orthorhombic Sb2Se3 (100) covered by orthorhombic YScO3 (001) was studied in r2SCAN+rVV10 with HSE06 band edges, where its VBO (YScO3 relative to Sb2Se3) equals -1.62 eV and its CBO (YScO3 relative to Sb2Se3) equals 3.34 eV.